| crystal | symmetry | system | functional | remark | result |
|---|---|---|---|---|---|
| cobalt gallium germanide (Co₅Ga₄Ge) | P4/mmm, #123 | - | DFT-PBEsol | - | volume 12 Å³ per atom |
| IrPS₃Se | C2/m, #12 | - | HSE06+D3 | - | calculated smallest direct gap 2.610 eV |
| intermetallic Ba₅Al₆ | P-6m2, #187 | K atom occupying a Ba lattice site (K_Ba) (5-fold site), 1 of 15 replaced | rev-vdW-DF2 | - | density of states within about 0.4 eV of the Fermi level 0.636 states/eV per atom |
| titanium tantalum carbide (Ti₃TaC₂) | P6₃/mmc, #194 | - | hybrid DFT (HSE06) | - | density of states within about 0.4 eV of the Fermi level 0.457 states/eV per atom |
| ordered ZnZr₀.₅Ti₁.₅O₅ | Cm, #8 | - | hybrid DFT (HSE06) | - | formation energy -2.8 eV per atom |
| scrutinyite (PbO₂) | - | C atom occupying a Pb lattice site (C_Pb), 1 of 8 replaced | hybrid DFT (HSE06) | doubtful: it includes the strain energy of another functional's geometry | substitution energy 2.4 eV |
| intermetallic RuRh₂Pt₆(001) surface | C2/m, #12 | film thickness 7.8 Å | DFT-PBEsol | - | work function 4.8 eV |
| intermetallic NbIr₈ | I4/mmm, #139 | neutral Ir vacancy defect (Vac_Ir) (next to 10 Ir and 2 Nb), supercell size: 27 atoms | DFT (r2SCAN) | - | mean outward shift of the defect site's first shell of neighbours -0.004 Å; largest shift of a host atom 0.052 Å |